1. AlSb [F-43m], -1% uniaxial strain along [111]: HSE06@PBE calculated direct gap E_g,dir 1.915 eV [measured: unstrained AlSb (zincblende, F-43m): smallest direct gap = 2.3 eV (0 K, at zone centre)]